{"formula": "Br₂ on amorphous HfO₂ with 6.7 OH/nm²", "case": "0.84 intact molecules per nm²", "xc": "r2SCAN+rVV10", "remark": "one small patch, and a learned potential made the glass", "d_min(Br_ads-Hf_surf) [Å]": 3.37, "shortest donor-H-to-acceptor distance in O-H···Br hydrogen bonds from the surface [Å]": 2.66, "largest Δr(Br–Br) upon adsorption [Å]": 0.113}
{"formula": "SiBrI adsorbed on Si-terminated HfSi(210) (axes b < c < a)", "xc": "rev-vdW-DF2", "d_min(Br–Hf), adsorbate Br to surface Hf [Å]": 2.76, "d_min(Si–Hf), adsorbate Si to surface Hf [Å]": 2.59, "d_min(I–Hf), adsorbate I to surface Hf [Å]": 2.97, "Br–Si bond length in the adsorbate [Å]": 2.47, "Si–I bond length in the adsorbate [Å]": 2.70}